DFT results

Task: estimate the DFT (r2SCAN) result for alpha-Zn2V2O7 (space group C2/c).
Answer: Fröhlich coupling α of the holes 3.33, binding of the holes' large polaron 238.7 meV, mean energy of the longitudinal polar phonons 69 meV, electronic permittivity behind the polarons 4.15 and static permittivity behind the polarons 9.5